First-principles data

Compound	Space group	Theory	Result
orthorhombic V$_2$CoRh$_6$	Fmmm	r2SCAN	site moments (V) -0.34 μB; site moments (Co) 1.61 μB
monoclinic Sr$_2$Ga$_2$Al	C2/m	r2SCAN	colour CIELAB (L*) 78; colour CIELAB (a*) -1; colour CIELAB (b*) -3; colour CIELAB (C*) 3
Rb2MgNp2Se6	C2/m	r²SCAN+rVV10	mean electron effective mass 25.00 electron masses
hexagonal YPdGa	P$\bar{6}$2m	r2SCAN	states at the Fermi level per eV per atom of its element (Y 4d) 0.95; states at the Fermi level per eV per atom of its element (Pd 4d) 0.19; states at the Fermi level per eV per atom of its element (Ga 4s) 0.028; states at the Fermi level per eV per atom of its element (Ga 4p) 0.76
LaTa6Sn6	P6/mmm	r2SCAN	elastic constant (C11) 269 GPa; elastic constant (C12) 85.9 GPa; elastic constant (C13) 66.6 GPa; elastic constant (C33) 268 GPa; elastic constant (C44) 82.2 GPa
HfTiNbPd	P4mm	r2SCAN	mean Bader basin volume (Hf) 15.7 Å³; mean Bader basin volume (Ti) 11.9 Å³; mean Bader basin volume (Nb) 20.8 Å³; mean Bader basin volume (Pd) 22.2 Å³
AlNbVO6	P42nm	r²SCAN+U shifted to the HSE06 gap	refractive index at 589 nm (across c) 2.35; refractive index at 589 nm (along c) 2.41
tetragonal MnRhPdIn	I$\bar{4}$m2	r2SCAN	electrons per atom (filled shells, In 5s) 1.2; band centre from the Fermi level (filled shells, In 5s) -6.60 eV; electrons per atom (filled shells, In 5p) 2.3; band centre from the Fermi level (filled shells, In 5p) -3.73 eV